DFT results

1. MgPb4SSe4 (space group I4/m), ε_biax = +0.5% in the (001) plane: PBEsol atomic volume 26.6 Å³/atom
2. LaScPd2InGa (space group Cm): r2SCAN atomic volume 21.3 Å³/atom
3. InAl3N2As2 (space group R3m): GAM atomic volume 18.3 Å³/atom
4. W2Ta3Ni (space group Cm): HSE06 atomic volume 16.2 Å³/atom
5. Mg3S2Te (space group P6_3mc): SevenNet-l3i5 (machine-learned potential) atomic volume 26.5 Å³/atom
6. Fe2Pd8Pt (space group C2/m): MACE-MPA-0 (machine-learned potential) atomic volume 14.9 Å³/atom
7. CoRuCu10 (space group Pm): PET-OMat-S (machine-learned potential) atomic volume 12.0 Å³/atom
8. PbGeSeO6 (space group P312): PBEsol atomic volume 12.8 Å³/atom